Calculated properties

monoclinic cesium yttrium bismuth telluride Cs5YBi4Te10 in C2/m, no. 12 by r²SCAN+rVV10 → magnetization M 0.00 μB/atom
monoclinic Al5Si18C20PN4 in Pm, no. 6 by r2SCAN → calculated VBM–CBM gap 2.05 eV